When wurtzite CdTe (P63mc) (+1.2% shear strain between [11-20] and [1-100]) is calculated with mTASK, the harmonic mean of the directional hole effective masses is 0.289 mₑ. Measurements on unstrained CdTe (F-43m) find a hole mass of 0.63 m_e. We ran HSE06 hybrid DFT on ordered Mg0.5Zn0.5Na2SiSe4 (Amm2) (at p = 2 GPa) (remark: doubtful) and found that its harmonic mean of the directional hole effective masses is 0.964 mₑ. When lithium cadmium telluride (Li2CdTe2) (P2_1/m) (at p = 1 GPa) is calculated with r2SCAN meta-GGA (remark: doubtful), the harmonic mean of the directional hole effective masses is 0.445 mₑ. When V2O5 (P-1) is calculated with DFT-LDA, the harmonic mean of the directional hole effective masses is 2.400 mₑ. When sodium cadmium iodide (NaCdI3) (R-3) is calculated with r2SCAN meta-GGA (remark: doubtful), the harmonic mean of the directional hole effective masses is 1.044 mₑ. When rubidium indium bismuth hydride (RbInBiH) (R3m) is calculated with HSE12s (remark: doubtful), the harmonic mean of the directional hole effective masses is 0.073 mₑ. When rocksaline MgMoN2 ((0001)-plane biaxial strain: -1.5%) is calculated with r2SCAN meta-GGA, the harmonic mean of the directional hole effective masses is 0.436 mₑ. We ran DFT-LDA on SrAg2SiS3Se (P1) and found that its harmonic mean of the directional hole effective masses is 0.377 mₑ.